r²SCAN+rVV10 run on cobalt(II,III) sulfide (Co3S4) (Fd-3m, #227), cobalt-site aluminum (4-fold site), doped with 8.33% aluminum finished: DOS near EF (about ±0.4 eV) = 0.562 states/eV per atom
DFT-r2SCAN run on TiP-type HfP (P63/mmc), neutral P-on-Hf antisite, 32-atom cell finished: DOS near EF (about ±0.4 eV) = 0.280 states/eV per atom
DFT-PBE run on In4Mn3Ni8Re (Pm-3m, #221) finished: DOS near EF (about ±0.4 eV) = 0.836 states/eV per atom, spin polarization near the Fermi level = -8.60 %, maximum local spin moment = 3.620 μ_B, ΔH_mix relative to MnNi2In (Fm-3m) and ReNi2In (Fm-3m) = -13.53 meV/atom
SCAN run on LaS3Sc2 (Immm, #71) finished: DOS near EF (about ±0.4 eV) = 0.527 states/eV per atom
DFT-PBEsol run on C4N4TaV3Zr4 (P3m1, #156) finished: DOS near EF (about ±0.4 eV) = 0.658 states/eV per atom, spin polarization near the Fermi level = -0.96 %, maximum local spin moment = 0.191 μ_B, ΔH_mix relative to TaZrCN (P3m1) and VZrCN (P3m1) = 6.218 meV/atom
DFT (LDA) run on indium monobismuthide (InBi) (P4/nmm, #129), indium-site germanium, doped with 25% germanium finished: DOS near EF (about ±0.4 eV) = 0.372 states/eV per atom
DFT-PBEsol run on Ti4CN3 (R-3m), B substituting for C, 1 in 4 finished: DOS near EF (about ±0.4 eV) = 0.354 states/eV per atom
PBE+rVV10L run on C7Ta5Zr2 (P-1, #2), tantalum-site tungsten (site 1 of 3), sublattice concentration 1/10 finished: DOS near EF (about ±0.4 eV) = 0.300 states/eV per atom
PBE+D3(BJ) run on WMoAs2I2 (Pm) finished: DOS near EF (about ±0.4 eV) = 0.431 states/eV per atom
LDA (VWN) run on Rh3Co2Ni (R32) finished: DOS near EF (about ±0.4 eV) = 1.392 states/eV per atom, spin polarization near the Fermi level = -8.49 %, maximum local spin moment = 1.786 μ_B
DFT-PBEsol run on elemental iron (Fe) (Fm-3m, #225), neutral native iron interstitial, cell size N_atoms = 27 (remark: doubtful: the cells may be in different spin or electronic states, so their differences needn't come from the stated change) finished: DOS near EF (about ±0.4 eV) = 1.348 states/eV per atom, spin polarization near the Fermi level = -4.93 %, total spin moment per cell = 4.436 μ_B
DFT-PBEsol run on Pt2SSe7Ta2 (Pm, #6) finished: DOS near EF (about ±0.4 eV) = 0.362 states/eV per atom
DFT (LDA) run on layered LiO2Ti, oxygen-site nitrogen, sublattice concentration 1/14 finished: DOS near EF (about ±0.4 eV) = 0.398 states/eV per atom
LAK run on HfTa2Te8Zr (P2/m, #10) finished: DOS near EF (about ±0.4 eV) = 0.422 states/eV per atom
DFT-PBEsol run on Hf2Ti4C3N3 (P1) finished: DOS near EF (about ±0.4 eV) = 0.293 states/eV per atom
DFT-PBEsol run on Ir2Sr (Fd-3m, #227), iridium-site copper, sublattice concentration 1/16 finished: DOS near EF (about ±0.4 eV) = 0.880 states/eV per atom
SCAN run on CN2Ta2W (Pm, #6) finished: DOS near EF (about ±0.4 eV) = 0.090 states/eV per atom
DFT-PBEsol run on pyrite-type osmium diselenide, neutral osmium-on-selenium antisite defect, cell size N_atoms = 24 (remark: doubtful) finished: DOS near EF (about ±0.4 eV) = 0.253 states/eV per atom
DFT-PBE run on CNNbW (Pmm2, #25), neutral carbon-on-nitrogen antisite defect, cell size N_atoms = 32 finished: DOS near EF (about ±0.4 eV) = 0.163 states/eV per atom
r²SCAN+rVV10 run on 1T-titanium disulphide, neutral native titanium interstitial, 27-atom supercell at +1.5% (0001) epitaxial strain finished: DOS near EF (about ±0.4 eV) = 0.380 states/eV per atom
DFT (LDA) run on Ru2Pt (R32), Pd substituting for Ru (next to 6 Pt and 6 Ru), 1 in 16 finished: DOS near EF (about ±0.4 eV) = 1.209 states/eV per atom
DFT-PBE run on O4TiV (I-4m2, #119) finished: DOS near EF (about ±0.4 eV) = 0.430 states/eV per atom, spin polarization near the Fermi level = 92.15 %, maximum local spin moment = 1.076 μ_B
DFT-r2SCAN run on TaTi3Si3Ge (Pmm2), neutral Si-on-Ti antisite (site 3 of 3), 32-atom cell finished: DOS near EF (about ±0.4 eV) = 0.495 states/eV per atom
DFT-PBEsol run on TaW2NbC3 (Cm) finished: DOS near EF (about ±0.4 eV) = 0.392 states/eV per atom, ΔH_mix relative to Ta3NbC3 (R3m) and W3NbC3 (R3m) = 9.707 meV/atom
DFT (LDA) run on hcp elemental magnesium, silicon on a lattice site, doped with 6.25% silicon finished: DOS near EF (about ±0.4 eV) = 0.342 states/eV per atom
DFT-r2SCAN run on hcp Cd (P63/mmc) finished: DOS near EF (about ±0.4 eV) = 0.214 states/eV per atom
PBE+D3(BJ) run on IMoP (P63mc, #186), iodine-site selenium, doped with 12.5% selenium finished: DOS near EF (about ±0.4 eV) = 0.223 states/eV per atom
DFT (LDA) run on AsB2Ga2N2Sb (Pm, #6) finished: DOS near EF (about ±0.4 eV) = 0.065 states/eV per atom
SCAN run on Li2Si (R-3m, #166), lithium-site cadmium (11-fold site), sublattice concentration 1/16 finished: DOS near EF (about ±0.4 eV) = 0.189 states/eV per atom
optB88-vdW run on As3SeZr2 (P4mm, #99), neutral arsenic-on-selenium antisite defect, cell size N_atoms = 24 finished: DOS near EF (about ±0.4 eV) = 0.247 states/eV per atom
DFT-r2SCAN run on ordered Al0.25In0.75 (I4/mmm, #139) (remark: doubtful) finished: DOS near EF (about ±0.4 eV) = 0.406 states/eV per atom
vdW-DF2 run on V4Zn5 (I4/mmm, #139), zinc-site indium (8-fold site), doped with 20% indium (remark: doubtful: the average over energy may be far from the value at the Fermi level itself, and can even change the other way) finished: DOS near EF (about ±0.4 eV) = 0.609 states/eV per atom